First-principles data

r2SCAN+U predicts that Rb2Mg3NpF12 [R-3m] has a total magnetic moment per atom of 0.17 Bohr magnetons per atom. r2SCAN+U gives SrFe3Cr9O19 [P63/mmc] a total magnetic moment per atom of 0.38 Bohr magnetons per atom. r2SCAN predicts that HfCrGe$_2$ [No. 55] has a total magnetic moment per atom of 0.00 Bohr magnetons per atom. r2SCAN+rVV10 gives RbTcH2Br8 [C2/m] a total magnetic moment per atom of 0.17 Bohr magnetons per atom.